DFT results

| Compound | Symmetry | Case | Functional | Remark | Result |
|---|---|---|---|---|---|
| NiRuSc$_2$ | P4/mmm | - | r2SCAN | doubtful | average v$_F$ 4.066 10⁵ m/s |
| PbTi$_{10}$Si | C2/m | - | LDA | doubtful: it includes the strain energy of another functional's geometry | enthalpy of formation -0.16 eV atom⁻¹ |
| BiAuSr | P6$_3$/mmc | - | optB88-vdW | - | enthalpy of formation -0.79 eV atom⁻¹ |
| Mg2Cd3Se3Te2 | R3m | - | r2SCAN | - | effective mass of electrons 0.13 mₑ |
| AlTlCu$_2$Se$_4$ | I$\bar{4}$ | - | HSE06 | - | theoretical band gap 0.85 eV |
| AuRb$_2$Br | Cmcm | - | CAM-B3LYP | - | theoretical band gap 3.80 eV |
| CdAgCa$_2$ | P4/mmm | same cell size and shape as Ca$_2$AgIn | r2SCAN | - | ab-plane ρ × λ 9.988 10⁻¹⁶ Ω m²; c-axis resistivity scaling figure of merit (ρ$_{0λ}$) 10.54 10⁻¹⁶ Ω m² |
| Ta$_2$O$_5$ | Cmmm | under +3.6% shear between [100] and [010] | PBEsol | without LO-TO splitting | highest phonon wavenumber at q = 0 (without LO–TO splitting) 849 cm^-1 |
| CrCoCu$_2$O$_4$ | C2/m | (001) in-plane biaxial strain of +2.4%, no out-of-plane cell relaxation | HSE06 | - | theoretical band gap 2.50 eV |
| Al$_4$RhRu$_3$ | Pmmm | - | PBEsol | - | Debye temperature from elastic wave velocities 529.9 K |
| SnSi$_3$GeO$_9$ | C2 | - | r2SCAN | - | static ε$_r$ 16.1 |
| ZrSnS3Te | P3m1 | - | LDA | - | enthalpy of formation -0.89 eV atom⁻¹ |